First-principles data

Within r²SCAN+rVV10, calcium rhodium boride (Ca2RhB) (space group R3m) (remark: metallic, and in good metals electrons carry most of the heat) is found to have a B/G of 3.08, a longitudinal sound velocity of 4.53 km s⁻¹, a shear sound velocity of 2.16 km s⁻¹, a Debye velocity of 2.43 km s⁻¹, a characteristic Debye temperature Θ of 257 K and a lower limit of lattice thermal conductivity of 0.62 W/(m K).
Within r²SCAN+rVV10, Al3AsSe3 (space group Cm) is found to have a B/G of 1.66, a longitudinal sound velocity of 4.69 km s⁻¹, a shear sound velocity of 2.71 km s⁻¹, a Debye velocity of 3.01 km s⁻¹, a characteristic Debye temperature Θ of 310 K and a lower limit of lattice thermal conductivity of 0.67 W/(m K).
Within r2SCAN, intermetallic CaTiPt2Ga2 (space group P-3m1) (remark: metallic, and in good metals electrons carry most of the heat) is found to have a B/G of 2.59, a longitudinal sound velocity of 4.03 km s⁻¹, a shear sound velocity of 2.03 km s⁻¹, a Debye velocity of 2.28 km s⁻¹, a characteristic Debye temperature Θ of 257 K and a lower limit of lattice thermal conductivity of 0.64 W/(m K).
Within r2SCAN, YScAsSe (space group R3m) (remark: metallic, and in good metals electrons carry most of the heat) is found to have a B/G of 1.57, a longitudinal sound velocity of 5.38 km s⁻¹, a shear sound velocity of 3.15 km s⁻¹, a Debye velocity of 3.50 km s⁻¹, a characteristic Debye temperature Θ of 368 K and a lower limit of lattice thermal conductivity of 0.81 W/(m K).
Hf3As2 (space group Pnma) was studied in r2SCAN (remark: metallic, and in good metals electrons carry most of the heat), where its B/G equals 1.96, its longitudinal sound velocity equals 4.52 km s⁻¹, its shear sound velocity equals 2.49 km s⁻¹, its Debye velocity equals 2.78 km s⁻¹, its characteristic Debye temperature Θ equals 308 K and its lower limit of lattice thermal conductivity equals 0.73 W/(m K).
Within r2SCAN, Ti4VGa3 (space group I4/mmm) (remark: metallic, and in good metals electrons carry most of the heat) is found to have a B/G of 2.40, a longitudinal sound velocity of 5.89 km s⁻¹, a shear sound velocity of 3.05 km s⁻¹, a Debye velocity of 3.41 km s⁻¹, a characteristic Debye temperature Θ of 409 K and a lower limit of lattice thermal conductivity of 1.1 W/(m K).
NaMn(CN)3 (space group R-3) was studied in r2SCAN, where its B/G equals 2.34, its longitudinal sound velocity equals 4.95 km s⁻¹, its shear sound velocity equals 2.58 km s⁻¹, its Debye velocity equals 2.89 km s⁻¹, its characteristic Debye temperature Θ equals 353 K and its lower limit of lattice thermal conductivity equals 0.95 W/(m K).
UVO5 (space group Pbcm) was studied in r²SCAN+U, where its B/G equals 2.37, its longitudinal sound velocity equals 6.20 km s⁻¹, its shear sound velocity equals 3.22 km s⁻¹, its Debye velocity equals 3.60 km s⁻¹, its characteristic Debye temperature Θ equals 454 K and its lower limit of lattice thermal conductivity equals 1.3 W/(m K).